Within vdW-DF-cx, Ca2MgSe3 (calcium magnesium selenide) [Cc, #9] is found to have a calculated band gap E_g of 3.1 eV.